[PET-OMAD-S (machine-learned potential)] La2Ir2AlGa2 in Cm, no. 8: formation energy = -0.77 eV per atom
[r²SCAN] Fe5Sn7 in I4mm, In substituting for Sn (site 1 of 3), 1 in 21: density of states within about 0.4 eV of the Fermi level = 0.511 states/eV per atom, spin polarisation near the Fermi level = -16.91 %, net spin moment of the cell = 36.79 μB, largest spin moment on one atom = 2.721 μB